Compound; Space group; Case; Theory; Result
Se; C2221, orthorhombic; +1% axial strain in the [100] direction; rev-vdW-DF2; "d_max from Se to its first coordination shell 2.519 Å; ⟨ε_⊥⟩ 0.015 %"
Ag2Cu3Al5; Cm; -; DFT (r2SCAN); "minimum first-shell distance around Al 2.389 Å; d_max from Al to its first coordination shell 3.267 Å"
BiAgAu4; C2/m, monoclinic; -; MS1; calculated bandgap energy 0.0 eV
Ir2MoIn; P4/mmm, tetragonal; -; PET-MAD-S 1.6 (machine-learned potential); average volume per atom 16 Å^3/atom